DFT results

formula; space group; system; functional; remark; result
tantalum monocarbide; Fm-3m, No. 225; Al_C center, rich conditions defined by equilibrium with the elemental solids or by vacancy formation energies falling to zero, other intermetallic or compound phases disregarded; r2SCAN meta-GGA; not checked against measurements; "Al impurity formation energy in the Ta-rich limit, referenced to bulk Al 5.36 eV; Al impurity formation energy in the C-rich limit, referenced to bulk Al 5.99 eV"
Al5Mo; R-3c, No. 167; 0.2 atomic percent excess molybdenum; PBEsol + dilute-defect thermodynamics; "the same calculation in r2SCAN missed its lab check on diffusion in compounds; a lower path may exist"; "effective diffusion activation energy, interstitial Al, c direction, 300 °C, including formation and migration contributions 5.25 eV; effective diffusion activation energy, interstitial Mo, c direction, 300 °C, including formation and migration contributions 5.28 eV"
monoclinic hafnium dioxide; -; H_i–Al_Hf center, charge 0, C1 symmetry, local vibrational mode: the highest of 2, mainly a stretch of O-H; RPBE at r2SCAN's lattice; -; harm. freq. 3491 cm-1
the reaction WO2Cl2* → WOCl2* + O* on W(110); -; -; optB88-vdW//rev-vdW-DF2; "the same calculation in rev-vdW-DF2 missed its lab check; a pose with a barely broken bond is lower; the saddle has no imaginary mode on a rigid slab; it probably has a faster way to split; further bonds break past the saddle"; activation energy (E_a) relative to the adsorbed reactant state 0.29 eV
In-Zn-O in the amorphous phase (In:Zn at. ratio 1:3); -; "O atom (bonded to 4 Zn; 3.20 Å from the defect) at an O vacancy (charge 0; the missing O was bonded to 1 In and 3 Zn; nearest metals Zn at 1.6 Å, Zn at 1.8 Å, In at 1.9 Å, Zn at 3.1 Å and Zn at 3.2 Å)"; r2SCAN meta-GGA; "not checked against measurements; a learned potential made the glass; it may ionize in a larger cell; with the core hole its sign may differ"; "O 1s binding energy shift without final-state effects, relative to the O average in the defect-free film -0.01 eV; O 1s binding energy shift without final-state effects, relative to the same atom in the absence of the defect -0.07 eV"
rutile germanium oxide; -; B_O center; DD-RSH-CAM; -; "r_min(B–O), charge state q = +1 1.46 angstrom; distance of the B atom from the lattice site, charge +1 1.95 angstrom; r_min(B–Ge), charge state q = -1 1.95 angstrom; distance of the B atom from the lattice site, charge -1 0.06 angstrom"
La2Ni2In; Pbam, No. 55; unit cell chosen so that c < a < b; r2SCAN meta-GGA; -; "length of lattice vector a 7.611 angstrom; b 15.413 angstrom; cell length c 3.902 angstrom"
decomposition of surface-bound RhCl(PF3)2 to surface-bound Rh(PF3)2 and Cl on Rh(111) already carrying 2.5 Cl adatoms per nm²; -; 1.57 nm² surface supercell; RPBE//rev-vdW-DF2; -; "transition-state energy referenced to the vapour-phase reactant -1.43 eV; E_TS(covered) − E_TS(clean), both relative to the gas phase 0.18 eV"